First-principles data

Formula  Symmetry  Theory  Lowest Γ-point optical phonon frequency from a machine-learned potential (negative if imaginary) [1/cm]  ML-potential frequency of the top Gamma-point phonon excluding the LO shift [1/cm]  Lowest vibrational wavenumber among modes that double the unit cell (machine-learned force field, negative when imaginary) [1/cm]  Most negative phonon frequency (MLIP, 0 if no imaginary modes) [1/cm]  Highest phonon wavenumber calculated with a machine-learning force field [1/cm]  MLIP-predicted mean phonon wavenumber [1/cm]
cesium manganese vanadium oxide CsMnVO₄  #148  a learned potential, harmonic, on a structure that the potential relaxed and DFT didn't  58  909  17  0  913  331